Computed values

r²SCAN+rVV10 run on isolated Pt adatom on W(110) under 1.5% biaxial tensile strain finished: distance to the closest W atom at the energetically most favorable site = 2.52 Å, vertical adatom height in the most favourable adsorption site, referenced to the clean surface's outermost atom = 1.87 Å, Bader charge in the ground-state adsorption site = -0.83 e, absolute Hirshfeld spin moment of the adatom at its most stable site = 0.00 μ_B